DFT results

orthorhombic Pd5 Pt2 Zn1 (Pbam) was studied in r2SCAN, where its DOS at the Fermi level (SOC included) equals 1.14 per eV per atom.

Within r2SCAN, orthorhombic Al1 Au8 Hf2 (Immm) is found to have a DOS at the Fermi level (SOC included) of 0.28 per eV per atom.

Within r2SCAN, monoclinic Al1 Au5 (C2/m) is found to have a DOS at the Fermi level (SOC included) of 0.28 per eV per atom.

Within r2SCAN, monoclinic Al2 Pd8 Ta1 (C2/m) is found to have a DOS at the Fermi level (SOC included) of 0.47 per eV per atom.